DFT results

| Formula | Space group | Method | Effective mass of electrons [mₑ] |
|---|---|---|---|
| trigonal PdNiCl6 | P-31c, No. 163 | r2SCAN+U+rVV10 | 4.70 |